Simulation summary

formula, method, calculated difference between the minimum direct gap and the fundamental gap with the optimally tuned hybrid functional [eV]
monoclinic aluminum niobate, "an optimally tuned hybrid (PBE-based, with a spin-orbit correction)", 0.24